DFT results

formula	space group	system	theory	electronic density of states near the Fermi level (within about 0.2 eV) [states/eV per atom]	strain energy per atom [meV atom⁻¹]	direction-averaged in-plane stress σip (positive for tension) [GPa]
Si3C	C2/m, #12	+1.5% equibiaxial strain in (001)	HSE06	0.118	4.447	3.180